First-principles data

| Crystal | Symmetry | System | Functional | Remark | Result |
|---|---|---|---|---|---|
| intermetallic VCo$_3$Ga$_2$(110) surface | No. 123 | 11.4 Å thick film | DFT (PBEsol) | - | electronic density of states near the Fermi level (within about 0.2 eV) 0.866 states/eV per atom |
| BaGeOsO$_6$(11-20) surface | No. 149 | 5.2 Å thick film | vdW-DF3-opt1 | doubtful: it includes the strain energy of another functional's geometry | surface energy per unit area 0.52 J/m^2 |
| intermetallic LaZrCu(001) surface | No. 63 | 4.9 Å thick film | BLYP | - | E$_{vac}$ − E$_F$ 1.96 eV |
| Gd3BiO7 | Cmcm | neutral O vacancy (site 1 of 4), 44-atom cell, from the pure elements | HSE06 hybrid DFT | doubtful: it includes the strain energy of another functional's geometry | energy of formation 1.96 eV |
| La2MoO6 | P21/c | Nb substituting for Mo, 1 in 4 | WC | - | total magnetic moment per cell 0.995 μB; maximum spin magnetic moment on a single atom 0.220 μB |
| ZrMoS4 | P-3m1 | neutral S vacancy (site 3 of 4), 48-atom cell | rVV10 | - | electronic density of states near the Fermi level (within about 0.4 eV) 0.327 states/eV per atom |
| Ti2MoGe2Si4 | C222 | Ga substituting for Ge, 1 in 8 | r2SCAN meta-GGA | - | cell length a 4.754 angstrom; lattice constant b 8.268 angstrom; cell parameter along the c axis 6.550 angstrom; mean distance between the dopant and its 10 nearest neighbours 2.687 angstrom; relative variation of the volume per atom 0.052 % |
| zirconium titanium tungsten nitride ZrTi$_2$WN$_2$ | No. 38 | (010) slab, 10.4 Å thick film | MS0 | - | E$_{vac}$ − E$_F$ 3.48 eV |
| tungsten tin sulfide W$_4$SnS$_{10}$ | No. 8 | free-standing 2D crystal, thickness of 2 layers | r2SCAN+D3(BJ) | doubtful | CBM depth below vacuum 5.54 eV |
| Y5GaAl4 | P4/mmm | - | DFT (PBEsol) | - | mean atomic volume 22.5 Å³/atom |
| potassium lutetium oxide KLuO$_2$ | No. 166 | neutral oxygen vacancy defect, supercell of 28 atoms | HSE06 hybrid DFT | - | calculated largest E$_g$ near the Fermi energy 3.341 eV; calculated E$_{gap}$ (HOMO-LUMO) 1.853 eV |
| intermetallic LaNb$_2$Al$_4$ | No. 139 | neutral lanthanum vacancy defect, 28-atom simulation cell, with respect to the elemental phases | r2SCAN meta-GGA | - | energy of formation 2.97 eV |
| cesium potassium cadmium phosphide CsKCd$_2$P$_2$ | No. 12 | - | r2SCAN meta-GGA | - | directional harmonic mean hole mass ⟨1/m$_h$*⟩⁻¹ 0.139 m_e |
| TiAl3-type Pd3In | I4/mmm | Pt substituting for In, 1 in 8 | DFT (PBEsol) | - | substitutional energy 1.83 eV |
| Ga3PAs2 | Pm | - | HSE06 hybrid DFT | - | calculated largest E$_g$ near the Fermi energy 1.799 eV; calculated E$_{gap}$ (HOMO-LUMO) 1.799 eV |
| intermetallic Ir$_3$RhAl$_6$ | No. 156 | neutral antisite rhodium on the aluminum sublattice (site 5 of 6), supercell of 30 atoms | DFT (PBEsol) | - | electronic density of states near the Fermi level (within about 0.4 eV) 0.490 states/eV per atom |
| tetragonal SnAg2BeTe4 | No. 121 | (100) surface plane, 9.1 Å thin film | SOGGA | - | calculated band-gap energy 0.42 eV |
| intermetallic HfZnGa$_6$ | No. 123 | neutral antisite gallium on the hafnium sublattice, supercell of 32 atoms | HSE06 hybrid DFT | - | electronic density of states near the Fermi level (within about 0.4 eV) 0.327 states/eV per atom |
| Ag$_2$HgSnS$_2$Te$_2$ | No. 5 | thallium replacing mercury, 1 of 4 replaced | AM05 | doubtful | total magnetic moment per cell 0.125 μB; maximum spin magnetic moment on a single atom 0.017 μB |
| strontium calcium selenide SrCa$_5$Se$_6$ | No. 12 | (010) slab, 18.9 Å thick film | r2SCAN meta-GGA | - | calculated band-gap energy 2.10 eV |
| intermetallic ZrTiAg | - | (100)-cut slab, thickness ≈ 9 Å, Hg substituted for the outermost Ag | HSE06 hybrid DFT | - | electronic density of states near the Fermi level (within about 0.2 eV) 0.538 states/eV per atom; spin polarization around the Fermi energy -7.47 %; maximum spin magnetic moment on a single atom 1.254 μB |
| intermetallic Eu$_2$ZnIn$_3$ | No. 8 | - | DFT (PBEsol) | - | magnetization M 2.32 Bohr magnetons per atom |
| rubidium lithium thorium oxide Rb$_2$Li$_2$ThO$_4$ | No. 12 | - | HSE06 hybrid DFT | - | formation energy per atom -2.32 eV/atom |
| calcium aluminum niobium oxide Ca$_2$AlNbO$_6$ | No. 14 | neutral niobium vacancy defect, supercell of 40 atoms | r2SCAN+rVV10 | - | total magnetic moment per cell 5 μB; maximum spin magnetic moment on a single atom 0.662 μB |